Compound  Space group  Functional  Remark  Energy of mixing from TiNb2Al9 and TiTa2Al9 in the C2/m structure [meV/atom]
TiTaNbAl9  Cm  LDA  doubtful: it includes the strain energy of another functional's geometry  -0.253